Calculated properties

| formula | space group | system | theory | defect formation energy [eV] |
|---|---|---|---|---|
| Al5PAs2Sb2 | R3m | neutral Sb-on-P antisite, 70-atom cell, from the pure elements | r²SCAN | 0.69 |